intermetallic BaMgPdZn (space group R3m, rhombohedral), neutral Mg-on-Pd antisite defect (Mg_Pd), 32-atom supercell, elemental reference states by HSE (remark: doubtful: it includes the strain energy of another functional's geometry) -> formation energy E_f 2.05 eV
La2Y3LuO9 (lanthanum yttrium lutetium oxide) (space group P3m1, trigonal), neutral O vacancy defect (Vac_O) (site 5 of 9), 45-atom supercell, elemental reference states by r²SCAN -> formation energy E_f 6.95 eV
HgC4N2H4Br2 (space group C2/m, monoclinic), neutral N vacancy defect (Vac_N), 26-atom supercell, elemental reference states by r²SCAN+D3(BJ) -> formation energy E_f 1.40 eV
SnPtO4 (tin platinum oxide) (space group P2/m, monoclinic), neutral Sn-on-Pt antisite defect (Sn_Pt), 24-atom supercell, elemental reference states by GGA-PBEsol -> formation energy E_f -3.55 eV
thiospinel Sc2MnS4, neutral Sc vacancy defect (Vac_Sc), 28-atom supercell, elemental reference states by r²SCAN (remark: not the ground state) -> formation energy E_f 8.59 eV
Ta2CrS6 (tantalum chromium sulfide) (space group C2/m, monoclinic), neutral Ta vacancy defect (Vac_Ta), 36-atom supercell, elemental reference states by SevenNet-0 (machine-learned potential) (remark: doubtful: it includes the strain energy of another functional's geometry) -> formation energy E_f 4.08 eV
MgAu8Al2 (space group P-1), neutral Mg-on-Al antisite, 33-atom cell, from the pure elements by HSE (remark: doubtful: it includes the strain energy of another functional's geometry) -> formation energy E_f 0.07 eV
HfNb2V3N6 (space group P3m1), neutral Hf-on-V antisite (site 2 of 3), 48-atom cell, from the pure elements by HSE (remark: doubtful: it includes the strain energy of another functional's geometry) -> formation energy E_f -1.49 eV
LiBa5Nb4O15 (space group R-3m), neutral Ba vacancy (site 1 of 3), 25-atom cell, from the pure elements by DFT-LDA (remark: doubtful: it includes the strain energy of another functional's geometry) -> formation energy E_f 7.29 eV
Ga6N5Sb (space group Pm, monoclinic), neutral Ga vacancy defect (Vac_Ga) (site 4 of 6), 24-atom supercell, elemental reference states by OFR2 (remark: doubtful: it includes the strain energy of another functional's geometry) -> formation energy E_f 3.95 eV
InAu2Sb (indium gold antimonide) (space group Pm, monoclinic), neutral Au vacancy defect (Vac_Au) (next to 2 Au, 4 In and 2 Sb), 32-atom supercell, elemental reference states by GGA-PBEsol -> formation energy E_f 0.63 eV
Sc2Se (scandium selenide) (space group P-3m1, trigonal), neutral H interstitial (H_i), 27-atom supercell, elemental reference states by MACE-MPA-0 (machine-learned potential) -> formation energy E_f -1.15 eV
Cd3STe2 (space group P3m1, trigonal), neutral S vacancy defect (Vac_S) (site 1 of 2), 48-atom supercell, elemental reference states by GGA-PBEsol -> formation energy E_f 2.47 eV
intermetallic Ca2MgZn3 (space group R-3m, rhombohedral), neutral Zn self-interstitial (Zn_i), 24-atom supercell, elemental reference states by r²SCAN -> formation energy E_f -0.20 eV
intermetallic Fe2CoPt3Ni2 (space group Pmmm, orthorhombic), neutral Co-on-Pt antisite defect (Co_Pt) (next to 4 Fe, 4 Ni and 4 Pt), 32-atom supercell, elemental reference states by MS-B86bl (remark: doubtful: it includes the strain energy of another functional's geometry) -> formation energy E_f 0.43 eV
intermetallic ZrCuAl2 (space group C2/m, monoclinic), neutral Cu-on-Al antisite defect (Cu_Al), 36-atom supercell, elemental reference states by GGA-PBEsol (remark: doubtful) -> formation energy E_f 0.44 eV